Compound & Space group & System & Functional & Remark & Result \\
\hline
a-InGaZnO$_{4}$ at a low density of 4.75 g/cm³ & - & In atom (with a share of the trapped electrons; neighbours O at 2.12, 2.17 and 2.63 Å; nearest metal Zn at 2.73 Å; 2.98 Å from the defect) at interstitial H (charge -1; as a hydroxyl; nearest metals In at 2.5 Å, Zn at 2.5 Å, In at 2.8 Å, Ga at 2.9 Å and In at 3.0 Å) & HSE06 on r²SCAN geometries & such values missed their lab check, which had only other elements; a learned potential made the glass; metals trap two of the electrons, and in HSE06 such forms are almost never as stable as charge +1 & QCC C_Q for In-115 444 MHz; electric field gradient asymmetry parameter 0.80 \\
amorphous 1:3:2 indium-gallium-zinc oxide & - & O atom (of a hydroxyl; neighbours Zn at 1.97 Å (which has 4 O), In at 2.11 Å (6 O); H at 0.984 Å; 0.98 Å from the defect) at interstitial H (charge +1; as a hydroxyl; nearest metals Zn at 2.5 Å, In at 2.7 Å, Zn at 2.8 Å, Ga at 3.0 Å and Zn at 3.0 Å) & HSE06 ΔSCF on r²SCAN geometries & a learned potential made the glass; without the cell's charged background, about 0.2 eV higher per unit of positive charge & O 1s binding energy relative to the average for oxygen in the defect-free film 1.13 eV \\
amorphous form of In$_{2}$O$_{3}$ & - & O atom (neighbours In at 2.07 Å (which has 5 O), In at 2.08 Å (6 O), In at 2.10 Å (5 O); 2.94 Å from the defect) at an O vacancy (charge +2; the missing O was bonded to 3 In; nearest metals In at 2.4 Å, In at 2.6 Å, In at 2.8 Å, In at 3.8 Å and In at 3.9 Å) & r2SCAN meta-GGA & such values missed their lab check; a learned potential made the glass & ¹⁷O C_Q 5.99 MHz; electric field gradient asymmetry parameter 0.47 \\
Ru(0001) (clean surface) & - & reaction C6H18NSi2* + H2O → SiMe3(NHSiMe3) + OH* at a full inhibitor layer of hexamethyldisilazane (bound by SiMe3(NHSiMe3) → Si2C6H18N* + ½ H2; 1.9 per nm²), 1.57 nm² slab cell, gas phase at 10 Pa & transition-state theory on r²SCAN+rVV10 & this method missed its lab check on layers' densities and losses & log10(k$_{des}$/s⁻¹) of the gaseous product at 250 °C 8.4; log10 of the probability of reaction per gas-surface collision at 250 °C -5.2 \\
Ti(NH$_{2}$)Br$_{3}$* → Ti(NH$_{2}$)Br$_{2}$* + Br* on N/Ti-terminated TiN(100) & - & - & harmonic transition-state theory on r²SCAN+rVV10//rev-vdW-DF2 & the same calculation in rev-vdW-DF2 missed its lab check on barriers & log₁₀ of the forward rate constant k$_{f}$ (s⁻¹) at 200 °C 2.7; log₁₀ of the forward rate constant k$_{f}$ (s⁻¹) at 300 °C 4.5; log₁₀ of the forward rate constant k$_{f}$ (s⁻¹) at 400 °C 5.8; lg(k$_{rev}$/s⁻¹) at 300 °C, site-normalised, unit coverages 11.3 \\
diamond cubic Si & Fd-3m & N on Si's site next to interstitial C, in its lowest form at each charge & r2SCAN meta-GGA & - & (+1/0) level relative to the valence band maximum 0.15 eV; pressure coefficient of ε(+1/0) − E$_{V}$ -13 meV/GPa; pressure coefficient of the energy separation from the (+1/0) level up to the CBM -4 meV/GPa \\
SiH$_{3}$Cl_ads on molybdenum (321) & - & - & rev-vdW-DF2 & some starts fell apart, so it may be short-lived & ΔZPVE on adsorption -0.05 eV; net atoms-in-molecules (AIM) charge of the adsorbate -0.83 e; work-function difference between the surface with and without the adsorbate, one adsorbate per 1.11 nm² 0.13 eV; highest unscaled harmonic adsorbate frequency ω$_{max}$ 2132 1/cm \\
gaseous In(acac) & - & name: (acetylacetonato)indium & ωB97M-V without VV10//ωB97X-D3(BJ) & - & magnitude of the dipole moment 1.82 D \\